Calculated properties

LDA run on C11b niobium disilicide (remark: without LO-TO splitting) finished: highest optical phonon frequency at Γ = 332 cm^-1
PET-OMat-S+D3(BJ) (machine-learned potential) run on W2Mo2S3Se5 [P3m1] finished: V/N = 19 Å³ per atom
GGA-PBE run on TiTaSiGe [Pmm2], (010)-plane biaxial strain: +1.6% finished: calculated electronic band gap = 0.0 eV
LDA run on Ga8P5As3 [Pm] finished: V/N = 21 Å³ per atom